Computed values

tetragonal YGaSi<sub>2</sub> [No. 123] was studied in r2SCAN meta-GGA, where its calculated density equals 4.869 g/cc, its mean nearest-neighbour (NN) spacing equals 2.951 Å, its unit cell dimension a equals 4.208 Å, its c equals 4.137 Å and its mean distance between the silicon site and the 12 closest atoms equals 2.959 Å. trigonal LiZrSe<sub>2</sub> [No. 164] was studied in DFT (PBEsol), where its average volume per atom equals 19.4 Å³/atom. rhombohedral CaB<sub>2</sub>HfO<sub>6</sub> [No. 167] was studied in SevenNet-l3i5 (machine-learned potential), where its average volume per atom equals 11.6 Å³/atom. Within MACE-MPA-0+D3(BJ) (machine-learned potential), Li2Zn2AsP [Cm] is found to have an average volume per atom of 15.4 Å³/atom. Within DFT (PBEsol), monoclinic Cs<sub>2</sub>HgPbS<sub>4</sub> [No. 5] is found to have a Debye temperature derived from elastic moduli of 134.5 K. rhombohedral GaAu<sub>2</sub>Sb [No. 166] was studied in DFT-LDA, where its calculated band gap equals 0.00 eV. rhombohedral Cs<sub>2</sub>K<sub>2</sub>BeSb<sub>2</sub> [No. 166] was studied in PET-MAD-S 1.6 (machine-learned potential), where its c<sub>44</sub> equals 2.24 GPa, its Voigt-Reuss-Hill Poisson ratio ν<sub>VRH</sub> equals 0.369, its longitudinal sound speed in the polycrystalline material equals 2.280 km/s, its v<sub>t</sub> (polycrystal) equals 1.038 km/s and its Debye temperature derived from elastic moduli equals 97.31 K. cubic MgRuAgSi [No. 216] was studied in DFT (PBEsol) (remark: doubtful: two programs disagree under PBEsol), where its e-ph coupling constant equals 0.593. Within r2SCAN meta-GGA, tetragonal BaMg<sub>2</sub>Ag<sub>2</sub> [No. 139] is found to have a lowest optical phonon frequency at Γ (imaginary shown as negative) of 80.99 1/cm. Within r2SCAN meta-GGA, hexagonal LuCuSi [No. 186] ((0001) in-plane biaxial strain of +3%, no out-of-plane cell relaxation) is found to have a DOS near E<sub>F</sub> (about ±0.2 eV) of 0.151 states/eV per atom, an energy difference ΔE with respect to the unstrained lattice of 26.25 meV atom⁻¹ and an avg. in-plane stress (+ = tension) of 7.600 GPa. monoclinic AgMnO<sub>2</sub> [No. 12] was studied in PET-OMat-S (machine-learned potential) (remark: not the ground state), where its lowest optical phonon frequency at Γ (imaginary shown as negative) equals 82.17 1/cm. Within r2SCAN meta-GGA, orthorhombic CaLaRhCu [No. 38] is found to have a bulk modulus B of 57 GPa.